First-principles data

Cd₆PtO₈ [Fm-3m, no. 225]; HSE06; formation enthalpy -0.97 eV per atom
RaTa₂N₄ [I4/mmm, no. 139]; r²SCAN; formation enthalpy -1.21 eV per atom
LiLa₂SbO₆ [C2/m, no. 12]; r²SCAN; formation enthalpy -2.85 eV per atom
Li₂HgSiTe₄ [I-4, no. 82]; HSE06; calculated band gap 2.39 eV
Ba₂RhH₆ [Fm-3m, no. 225]; r²SCAN; phonon-limited resistivity at 300 K along the most conductive direction (r2SCAN) 19.57 uOhm cm; resistivity anisotropy ρ_max/ρ_min (r2SCAN) 1; ρph(77 K) from Ziman's formula with r2SCAN 3.46 uOhm cm; phonon-limited temperature coefficient of resistivity α (r2SCAN, 300 K) 0.44 % per K; Drude relaxation time at 300 K (r2SCAN) 37.5 fs; plasma energy ħω_p (r2SCAN) 2.58 eV
RbCrSnSe₄ [Pm, no. 6]; r2SCAN+rVV10; formation enthalpy -0.87 eV per atom
Na₄Al₃Ti₃O₁₂Cl [P-43n, no. 218]; r2SCAN, of the electrons alone, at long wavelengths; refractive index n 1.594; Δn 0.000
rubidium germanium chloride [P2₁/m, no. 11]; r²SCAN; crystallographic density Dx 2.81 g/cc; formation energy ΔEcp relative to the most competing phases -47 meV atom⁻¹; cohesive energy per atom 3.22 eV per atom